Simulation summary

- ordered Ga$_{0.5}$Al$_{0.5}$N (space group No. 156), (0001) in-plane biaxial strain of +2%, no out-of-plane cell relaxation: PET-MAD-S 1.6 (machine-learned potential) E(ε) − E(0) 12.76 meV per atom, average in-plane normal stress (+ tensile, − compressive) 9.012 GPa
- Bi3SbTe6 (space group Pm), -1.2% uniaxial strain along [100]: r2SCAN+D3(BJ) E(ε) − E(0) 0.820 meV per atom, applied uniaxial stress (σ > 0 for tension) -0.616 GPa
- GeSn$_2$N$_4$ (space group No. 11), (001) in-plane biaxial strain of +2%: PET-OMat-S (machine-learned potential) E(ε) − E(0) 7.368 meV per atom, average in-plane normal stress (+ tensile, − compressive) 3.715 GPa
- PbSiC$_2$ (space group No. 160), (0001) in-plane biaxial strain of -3%: CHGNet 0.3.0+D3(BJ) (machine-learned potential) E(ε) − E(0) 19.65 meV per atom, average in-plane normal stress (+ tensile, − compressive) -7.932 GPa
- Ga4AsP3 (space group P-43m), -2.4% uniaxial strain along [110]: PET-MAD-S 1.6 (machine-learned potential) E(ε) − E(0) 4.714 meV per atom, applied uniaxial stress (σ > 0 for tension) -3.062 GPa
- PdCuSn$_8$ (space group No. 21), uniaxial strain ∥ [100]: +1.2%: GGA-PBE (remark: doubtful) E(ε) − E(0) 0.404 meV per atom
- ordered Hf$_{0.5}$Zr$_{0.5}$SiO$_4$ (space group No. 119), (001) in-plane biaxial strain of -3%: optB88-vdW E(ε) − E(0) 26.12 meV per atom, average in-plane normal stress (+ tensile, − compressive) -13.39 GPa
- Pb3SnTi2O9 (space group P4mm), -0.5% biaxial strain in the (001) plane: GGA-PBEsol E(ε) − E(0) 0.118 meV per atom, average in-plane normal stress (+ tensile, − compressive) -0.432 GPa
- CaF2-type nickel disilicide, (111) in-plane biaxial strain of +1%: GFN1-xTB (tight binding) E(ε) − E(0) 1.119 meV per atom, average in-plane normal stress (+ tensile, − compressive) 1.071 GPa
- GeSi$_2$ (space group No. 8), uniaxial strain ∥ [100]: +2%: Tersoff (force field) E(ε) − E(0) 3.614 meV per atom, applied uniaxial stress (σ > 0 for tension) 2.796 GPa
- Si6C5Ge (space group Cm), +1% biaxial strain in the (001) plane: PET-OMAD-S (machine-learned potential) E(ε) − E(0) 3.220 meV per atom, average in-plane normal stress (+ tensile, − compressive) 4.288 GPa
- α-trisilicon tetranitride, (0001) in-plane biaxial strain of -2%: PET-OMat-S (machine-learned potential) E(ε) − E(0) 12.68 meV per atom, average in-plane normal stress (+ tensile, − compressive) -9.646 GPa
- rutile SnO2 (space group P42/mnm), +2.4% biaxial strain in the (110) plane, other dimensions held: r2SCAN+D3(BJ) E(ε) − E(0) 23.68 meV per atom, average in-plane normal stress (+ tensile, − compressive) 12.37 GPa
- AlCu (space group No. 11), (010) in-plane biaxial strain of -2%: GGA-PBEsol (remark: doubtful) E(ε) − E(0) 7.972 meV per atom
- Ti$_3$V$_2$Si$_3$ (space group No. 193), (10$\bar{1}$0) in-plane biaxial strain of -1.5%: CHGNet 0.3.0 (machine-learned potential) E(ε) − E(0) 3.891 meV per atom, average in-plane normal stress (+ tensile, − compressive) -2.824 GPa
- Ba$_2$TiSnO$_6$ (space group No. 123), (001) in-plane biaxial strain of +1%: r²SCAN E(ε) − E(0) 2.416 meV per atom, average in-plane normal stress (+ tensile, − compressive) 3.171 GPa
- LuScTa$_2$O$_8$ (space group No. 3), uniaxial strain ∥ [001]: +1.5%: SevenNet-0 (machine-learned potential) E(ε) − E(0) 1.654 meV per atom, applied uniaxial stress (σ > 0 for tension) 2.891 GPa
- ScPb$_2$NbO$_6$ (space group No. 25), uniaxial strain ∥ [010]: +1.5%: r²SCAN E(ε) − E(0) 1.558 meV per atom, applied uniaxial stress (σ > 0 for tension) 2.533 GPa
- ordered Sn$_{0.125}$Si$_{0.375}$Ge$_{0.5}$ (space group No. 38), (010) in-plane biaxial strain of -1.2%: MACE-MPA-0 (machine-learned potential) E(ε) − E(0) 2.635 meV per atom, average in-plane normal stress (+ tensile, − compressive) -1.526 GPa
- RuRhCo$_2$Al$_4$ (space group No. 25), uniaxial strain ∥ [010]: +0.8%: PET-OMat-S (machine-learned potential) E(ε) − E(0) 0.657 meV per atom, applied uniaxial stress (σ > 0 for tension) 2.125 GPa
- Au$_2$AlPbO$_4$ (space group No. 187), (0001) in-plane biaxial strain of +2%: PET-OMat-S (machine-learned potential) E(ε) − E(0) 4.569 meV per atom, average in-plane normal stress (+ tensile, − compressive) 2.466 GPa
- scheelite calcium tungsten oxide, (001) in-plane biaxial strain of -3%: MACE-MPA-0 (machine-learned potential) E(ε) − E(0) 13.45 meV per atom, average in-plane normal stress (+ tensile, − compressive) -5.649 GPa
- HfZr4V2N7 (space group Cm), -2% biaxial strain in the (001) plane: PET-MAD-S 1.6 (machine-learned potential) E(ε) − E(0) 13.00 meV per atom, average in-plane normal stress (+ tensile, − compressive) -9.347 GPa
- GaAl$_2$ (space group No. 164), (0001) in-plane biaxial strain of +2.4%: PET-OMat-S (machine-learned potential) E(ε) − E(0) 4.422 meV per atom, average in-plane normal stress (+ tensile, − compressive) 1.693 GPa